Crystal  Symmetry  Case  Method  Remark  Formation enthalpy [eV]
trigonal HfZrTi4N6  P3m1, #156  neutral Ti vacancy (site 3 of 4), 48-atom host supercell, chemical potentials taken from the elemental phases  r²SCAN  -  3.04
rhombohedral Ca2Pt3Cu  R-3m, #166  neutral Pt antisite on the Ca site, 24-atom host supercell, chemical potentials taken from the elemental phases  TM  doubtful: it includes the strain energy of another functional's geometry  1.83
FeSeS  P213  neutral H interstitial, 24-atom cell, from the pure elements  GGA-PBEsol  -  1.09
tetragonal HgTl2F2  I4/mmm, #139  neutral Tl self-interstitial, 25-atom host supercell, chemical potentials taken from the elemental phases  optB88-vdW  doubtful: it includes the strain energy of another functional's geometry  1.25
orthorhombic Cs4AuBr3  Cmmm, #65  neutral Au vacancy, 32-atom host supercell, chemical potentials taken from the elemental phases  SOGGA  doubtful: it includes the strain energy of another functional's geometry  0.18
monoclinic NaMnSi2O6  C2/c, #15  neutral Na vacancy, 40-atom host supercell, chemical potentials taken from the elemental phases  r²SCAN  -  3.67
SnGe10Si  Cm  neutral Si interstitial, 36-atom cell, from the pure elements  LAK  doubtful: it includes the strain energy of another functional's geometry  4.27
Pd2Ag5  P-1  neutral Ag vacancy (next to 6 Ag and 6 Pd), 28-atom cell, Ag-rich  BEEF-vdW  doubtful: it includes the strain energy of another functional's geometry  0.89
rhombohedral SrCaSSe  R3m, #160  neutral Ca vacancy, 28-atom host supercell, chemical potentials taken from the elemental phases  MACE-MPA-0 (machine-learned potential)  -  5.00
triclinic Ga2PSb  P1, #1  neutral P antisite on the Ga site (site 5 of 6), 24-atom host supercell, chemical potentials taken from the elemental phases  HSE06  doubtful: it includes the strain energy of another functional's geometry  2.51
trigonal In6N5As  P31m, #157  neutral As self-interstitial, 36-atom host supercell, chemical potentials taken from the elemental phases  r²SCAN  -  3.66
tetragonal Na2H4AlO4Cl  P4/nmm, #129  neutral Cl vacancy, 48-atom host supercell, chemical potentials taken from the elemental phases  r²SCAN  -  4.65